At the r2SCAN+rVV10 level, Pb2NaBr5 [C2/c] shows a frequency of the lowest Γ-point optical mode of 25 1/cm, an ω_max(Γ) with LO–TO splitting of 209 1/cm and an average frequency of the IR-active modes of 32 1/cm.